Computed values

With PBE0, we obtain for a neutral As vacancy (site 4 of 4) in Ga2AlAs2Sb [Pm] (24-atom cell) a theoretical gap between filled and empty levels of 0.000 eV.
Calculations on substitutional bismuth on the silicon site (Bi<sub>Si</sub>) (site 1 of 3) in ordered Sn<sub>0.0625</sub>Si<sub>0.4375</sub>Ge<sub>0.5</sub> [No. 156] (14.3% Bi) with LDA (VWN) yield a theoretical gap between filled and empty levels of 0.000 eV.